Calculated properties

## m-hafnium(IV) oxide, C_O–Nb_Hf complex, defect charge 0, S = 1/2, O position (4 × Hf, d_avg = 2.20 Å), ~C1 point symmetry
r2SCAN on HSE06 geometries results
remark: this charge is never the stable one
net spin on all the C atoms: 0.68 electrons
net spin on all the Hf atoms: 0.10 electrons
net spin on all the Nb atoms: -0.01 electrons
net spin on all the O atoms: 0.23 electrons

## complexation reaction [Zr(OH)₄(H₂O)₂] + C₆H₆O ⇌ [Zr(C₆H₅O)(OH)₃(H₂O)₂] + H₂O in aqueous medium, ligand, in any protonation state: phenolate
ωB97M-V/C-PCM//B3LYP-D4 with no outer waters results
remark: not checked against measurements, and ωB97M-V/SMD's mean absolute error on binding constants is 9.3 log units
log10 of the equilibrium constant at 25 °C: 1.5

## clean germanium (001) surface with a 2×1 reconstruction, reaction Si3H8(g) → SiH(SiH3)2* + H* (dissociative adsorption; SiH(SiH3)2 goes to the Sn atom and H to the Ge atom) at the two atoms of one dimer (bare Ge and bare Sn), in-plane supercell area 2.56 nm²
r2SCAN+rVV10 results
remark: the saddle covers only part of the step
zero-point correction to the activation barrier (from the adsorbed state): -0.03 eV
zero-point correction to the transition-state energy (relative to the separated reactants): -0.03 eV

## hafnium zirconate (space group Pc), W_Hf–Y_Hf complex, polar orthorhombic phase, Hf and Zr in alternate (001) planes, charge -1, spin 1, about C1 symmetry, nucleus: Zr with 7 O at 2.05 to 2.24 Å, 3.43 Å from the atom with the most spin
PBEsol on HSE06 geometries results
remark: not checked against measurements
quadrupole coupling eQVzz/h of ⁹¹Zr: -18.7 MHz

## diamond (carbon), Be_C, charge state +1, total spin 3/2, approximate point group Td (-43m)
HSE06 results
net spin on all the Be atoms: 0.33 electrons
net spin on all the C atoms: 2.67 electrons

## reaction Al(C2H5)(Cp)* → Al(C2H5)* + (Cp)* on Al/Ir-terminated IrAl(110)
harmonic transition-state theory on RPBE//rev-vdW-DF2 results
remark: an adsorbate's ring lies on the surface, and has nearly left its metal; the barrier may be too low, as DFT didn't follow the whole path
log10 of the forward rate constant in s⁻¹ (200 °C): 1.5
log10 of the forward rate constant in s⁻¹ (300 °C): 3.6
log10 of the forward rate constant in s⁻¹ (400 °C): 5.1

## a-La₂Si₂O₇, one Ne atom, at one cell's bottleneck, in a ring of 4 La and 4 O atoms, centred 1.61 Å from the nearest atom of the undisturbed glass, closest contact Ne to O 2.23 Å
PBE0-D3(BJ) on r2SCAN+rVV10 geometries results
remark: not checked against measurements; a learned potential made the glass; bonds of the glass change
barrier to permeation (highest point of the easiest path through the glass, relative to the free gas): 1.42 eV
barrier to diffusion (highest point of the easiest path through the glass, relative to the lowest site): 1.18 eV

## trigonal tantalum heminitride (space group P3̄m1), suspended (011̄1)-oriented film, 0.47 nm in thickness,, slab of 6 atomic planes cleaved to leave Ta 0.18 Å above the underlying N plane on each face, conduction along [21̄1̄0] at 300 K
RPBE on rescaled r2SCAN geometries results
remark: not checked against measurements
ballistic conductance per width: 3.39 G₀/nm
ballistic conductance per cross-sectional area: 0.556 ×10¹⁵ S/m²
ratio to the bulk's ballistic conductance per area: 0.818
ratio to the bulk's conductivity (at the same constant relaxation time): 0.471

## baddeleyite (zirconium(IV) oxide), Pb_Zr, charge +1, spin 1/2, about C1 symmetry, nucleus: O with 3 Zr at 2.12 to 2.17 Å and 1 O at 2.31 Å, 2.31 Å from the atom with the most spin
HSE06 results
principal ¹⁷O hyperfine value (smallest in size): 7.29 MHz
principal ¹⁷O hyperfine value (middle in size): 8.33 MHz
principal ¹⁷O hyperfine value (largest in size): -181 MHz
core-polarization part of the isotropic ¹⁷O hyperfine coupling: 54.0 MHz

## ionization equilibrium [TaOF₂(OH)₂(H₂O)]⁻ ⇌ H⁺ + [TaOF₂(OH)₃]²⁻ in water
r2SCAN-D4/SMD//B3LYP-D4 with 12 explicit outer waters results
remark: the same calculation in ωB97M-V/SMD missed its lab check; the method's mean absolute error on like measurements is 2.6 log units
pKa at 25 °C: 6.9

## (111) surface of TiN with a full NH overlayer where the next nitrogen layer would lie, surface Ti atom (bonded to 5 N, and to N of the adsorbate; 1.1 Å below the adsorbate-free surface's top heavy atom; one of 2 alike) beside adsorbed atomic N, adsorbed at a surface density of 1.08 × 10¹⁴ per cm²
RPBE ΔSCF on r2SCAN+rVV10 geometries results
remark: its lab check passed, but had no case like this; an idealized termination; its calibration, in a metal, may not carry over; a bond of the surface opens
core-level Ti 2p3/2 binding energy (from the Fermi level, calibrated to one measured line): 454.72 eV

## Ti(CH₃CH(CH₃)O)4/SiH₃Cl thermal ALD of TiSi₂ on Si-terminated C49-TiSi₂(021) (a < c < b setting), doses: 10 Pa for 2 s then 100 Pa for 10 s, with 5 s purges
a mean-field microkinetic model on r2SCAN+rVV10//rev-vdW-DF2 (worse than guessing on published processes) results
remark: this model missed its lab check; growth from the precursor alone may be false; the model has no sink for the precursor's carbon, so any that stays limits growth; saturation is unsure, as dense layers rebuild the surface; no growth of TiSi2, with solid SiC favoured; that may be false, as this functional puts deposition too far uphill; the precursor alone deposits more if its residues can form a compound
net Si growth per cycle (400 °C): 0.00 atoms/nm²
net Ti growth per cycle (400 °C): 0.00 atoms/nm²

## O vacancy with added NH near the a-SiO₂/a-InGaZnO₄ interface, 0.3 Å deep in a-SiO₂, measured from interface 1
TASK results
remark: one site in one model; one charge is only metastable; the passivant doesn't stay bonded at the defect; includes a wider rearrangement of the stack; an unsure charge correction; the same calculation in HSE06 missed its lab check
transition level above valence band of amorphous InGaZnO4 (+5/+4): -0.72 eV
transition level above valence band of amorphous InGaZnO4 (+4/+3): -0.07 eV

## La-doped rocksalt ZnO with La on 4.17% of cation sites and charge-compensating cation vacancies on 2.08%, unstressed, disorder represented by a single Zn₄₅La₂O₄₈ quasirandom cell
r2SCAN+rVV10 results
mean Bader charge of La: 2.06 e
mean Bader charge of Zn: 1.33 e
mean Bader charge of O: -1.33 e

## cubic Y2O3 (space group Ia-3), N on O's site next to a vacancy of Y, charge 0, spin 1, on the Y site with 6 O at a mean 2.28 Å, about C1 symmetry, nucleus: Y with 5 O at 2.16 to 2.29 Å and 1 N at 2.70 Å, 2.7 Å from the atom with the most spin
HSE06 results
net spin on the atom (in its Voronoi cell): 0.021 electrons
net s spin on the atom (in its PAW sphere): 0.002 electrons
net p spin on the atom (in its PAW sphere): 0.011 electrons
net d spin on the atom (in its PAW sphere): 0.011 electrons
net f spin on the atom (in its PAW sphere): 0.003 electrons

## rutile (titanium(IV) oxide), Ga_Ti–v_O complex, charge 0, spin 1/2, about C1 symmetry, nucleus: Ti with 6 O at 1.84 to 2.06 Å, 2.82 Å from the atom with the most spin
DD-PBE0 on HSE06 geometries results
remark: the defect's images may have set the spin's place
net spin on the atom (in its Voronoi cell): 0.113 electrons